Compound & Symmetry & System & Method & Enthalpy relative to the P63/mmc structure [meV/atom] \\
\hline
Mn & Im$\bar{3}$m & at 10 GPa & MEAM (force field) & 10.33 \\
Pt2In & Fm-3m & at 15 GPa & PET-MAD-S 1.6 (machine-learned potential) & 394.2 \\